Computed values

When Zn_i at the P-terminated core of the 30° Shockley partial in AlP (F4̄3m) (Burgers vector 1/6⟨112⟩, line along ⟨110⟩, glide plane (111), core structure: glide set, with its core atoms paired along the line, one defect per 15.5 Å of line) is calculated with DFT-r2SCAN, the Zn nearest-neighbour distance at the dislocation core (q = 0) is 2.24 angstrom, the Loewdin partial charge of the zinc atom at the dislocation core, for overall defect charge 0 is 1.26 e, the distance of the lowest-energy site from the dislocation core centre, charge state 0 is 0.8 angstrom and the excess Voronoi volume of its most stable site in the clean dislocation core, for charge state 0 is 1.9 %.